When Ba₂SrIn₂As₄ [C2/m] (+2.4% biaxial strain in the (001) plane, other dimensions held) is calculated with HSE06, the calculated lowest direct band-gap energy E_dir is 0.720 eV, the strain energy per atom is 9.835 meV/atom and the avg. in-plane stress (+ = tension) is 2.111 GPa. When ordered YSc₀.₅Ga₀.₅N₂ [C2/m] is calculated with HSE06, the calculated lowest direct band-gap energy E_dir is 2.423 eV. When NaBa₂O₆At [Fm3̄m] (-2.4% uniaxial strain along [001]) is calculated with DSH, the calculated lowest direct band-gap energy E_dir is 4.484 eV. We ran HSE06 on ordered Mg₀.₄Cd₀.₂Zn₀.₄Se [I4̄m2] and found that its calculated lowest direct band-gap energy E_dir is 2.640 eV. We ran r²SCAN on ordered In₀.₅Al₀.₂₅Ga₀.₂₅S [C2] (at 4 GPa) and found that its calculated lowest direct band-gap energy E_dir is 0.460 eV. We ran r²SCAN on ordered Hg₀.₂₅Cd₀.₇₅Se [R3m] and found that its calculated lowest direct band-gap energy E_dir is 0.405 eV. When Al₃B₃N₃SbP₂ [P31m] (+1.5% biaxial strain in the (0001) plane, other dimensions held) is calculated with HSE06, the calculated lowest direct band-gap energy E_dir is 1.229 eV, the median energy of optical excitations is 6.670 eV, the strain energy per atom is 7.110 meV/atom and the avg. in-plane stress (+ = tension) is 6.091 GPa. We ran LDA on C2Cl4N3P [Cmcm] (-2% uniaxial strain along [001]) and found that its calculated lowest direct band-gap energy E_dir is 3.721 eV. We ran AM05 on delafossite YCuO2 [R-3m] (+1% biaxial strain in the (0001) plane) and found that its calculated lowest direct band-gap energy E_dir is 2.718 eV. When NaLa2TaO6 [P21/c] (-1.5% biaxial strain in the (001) plane) is calculated with vdW-DF3-opt1, the calculated lowest direct band-gap energy E_dir is 4.303 eV. We ran optB88-vdW on C4H5BrN2O [P-1] (at 2 GPa) and found that its calculated lowest direct band-gap energy E_dir is 3.544 eV. We ran HSE06 on CdZrSi2O7 [C2] (-1.5% uniaxial strain along [100]) and found that its calculated lowest direct band-gap energy E_dir is 5.671 eV, its hole conductivity effective mass (directional harmonic mean) is 2.157 mₑ, its strain energy per atom is 1.753 meV/atom and its uniaxial stress (+ tensile, − compressive) is -2.872 GPa. We ran HSE06+D3(BJ) on C₂I₄O₂Pt₂ [C2/c] (-2.25% biaxial strain in the (001) plane) and found that its calculated lowest direct band-gap energy E_dir is 2.610 eV. We ran HSE06 on Ca₂GeS₄ [P2₁/m] (+1.2% uniaxial strain along [001]) and found that its calculated lowest direct band-gap energy E_dir is 3.398 eV, its strain energy per atom is 0.814 meV/atom and its uniaxial stress (+ tensile, − compressive) is 0.818 GPa. We ran mBJ on LaYTa₂O₈ [C2] (+2% biaxial strain in the (001) plane, other dimensions held) and found that its calculated lowest direct band-gap energy E_dir is 5.053 eV. When Pb₅SnS₃Te₃ [P3m1] is calculated with B3LYP, the calculated lowest direct band-gap energy E_dir is 1.180 eV. When BaBiO₃ [P1̄] is calculated with HSE06 (remark: doubtful), the calculated lowest direct band-gap energy E_dir is 1.565 eV. We ran evGW@r2SCAN on In₆AlSb₇ [R3] and found that its calculated lowest direct band-gap energy E_dir is 0.372 eV. We ran TASK on ordered Al₀.₆₂₅Ga₀.₃₇₅N [C222] and found that its calculated lowest direct band-gap energy E_dir is 3.930 eV. We ran B1WC on Li₂Ba₂BiSb [Imma] and found that its calculated lowest direct band-gap energy E_dir is 0.919 eV. When C7H4BrNO [P21] is calculated with GW (G0W0@PBEsol), the calculated lowest direct band-gap energy E_dir is 5.035 eV. We ran QSGW on rhombohedral double perovskite Ba₂BiSbO₆ (+1% biaxial strain in the (0001) plane) and found that its calculated lowest direct band-gap energy E_dir is 4.918 eV and its median energy of optical excitations is 9.671 eV. When ZnHfO₃ [R3̄] is calculated with HSE06, the calculated lowest direct band-gap energy E_dir is 6.102 eV. We ran LAK on In₃Al₄P₄As₃ [R3m] (at 3 GPa) and found that its calculated lowest direct band-gap energy E_dir is 1.803 eV. We ran HSE06 on Si4Ge3Sn [Amm2] (at 4 GPa) and found that its calculated lowest direct band-gap energy E_dir is 0.678 eV. When C₂N₂Se₃ [Pnma] is calculated with DD-r2SCANH, the calculated lowest direct band-gap energy E_dir is 3.924 eV. When GeTiO₃ [P4mm] (at 4 GPa) is calculated with HSE06, the calculated lowest direct band-gap energy E_dir is 4.059 eV and the hole conductivity effective mass (directional harmonic mean) is 0.578 mₑ. We ran r²SCAN on Ga2Al5P7 [R3m] and found that its calculated lowest direct band-gap energy E_dir is 2.467 eV. When RaAg₂SiS₄ [I222] is calculated with CAM-B3LYP, the calculated lowest direct band-gap energy E_dir is 5.397 eV. We ran HSE06 on SrCaZnP₂ [Cmc2₁] and found that its calculated lowest direct band-gap energy E_dir is 1.878 eV. We ran rev-vdW-DF2 on ordered Sn₀.₅Si₁.₅O₃ [R3] (on the lattice of SnGe3O6) and found that its calculated lowest direct band-gap energy E_dir is 1.800 eV. We ran HSE06 on K₂TeBrCl₅ [I4mm] (+2.4% uniaxial strain along [100]) and found that its calculated lowest direct band-gap energy E_dir is 3.404 eV, its strain energy per atom is 0.682 meV/atom and its uniaxial stress (+ tensile, − compressive) is 0.281 GPa.